Calculated properties

gaseous Pt(CO)2(NH3)⁺, doublet, cation of: amminedicarbonylplatinum by ωB97X-D3(BJ) => shortest Pt–C bond length (central atom to ligand) 1.927 Å, longest Pt(center)–C(ligand) distance 1.994 Å, Pt–N distance 2.137 Å, C–Pt–C valence angle 97 deg, smallest angle subtended at platinum by its carbon and nitrogen neighbours 99 deg, maximum C–Pt–N valence angle 164 deg
gaseous Pt(MeCp)Me, name: methyl(methylcyclopentadienyl)platinum by ωB97X-D3(BJ) (remark: a ground state's spin is unsure) => shortest Pt–C bond length (central atom to ligand) 2.018 Å, longest Pt(center)–C(ligand) distance 2.800 Å, C-Pt-MeCp angle 141 degrees